Simulation summary

We ran r2SCAN on fluorite titanium dioxide (remark: doubtful: it includes the strain energy of another functional's geometry) and found that its energy relative to the anatase structure is 284.7 meV/atom. We ran rigid-ion Morse (force field) on alpha-quartz silica in P3221 and found that its energy relative to the anatase structure is -271.7 meV/atom.